[r2SCAN] C in place of O in the a-ZrO2 stack between TiN(001) electrodes, with an added 5.2 O/nm², d = 1.0 Å from the electrode's outermost plane, interface 1, 1 Ti + 2 Zr coordination, 8.6×10¹³ cm^-2 (remark: one site in one model; the defect moves or rebonds away from this site; includes another atom's leaving its site; includes a wider rearrangement of the stack; another form of the defect shifts it differently; only its sign was checked against measurements): ΔSBH for electrons (positive = increase in effective work function) = -0.18 eV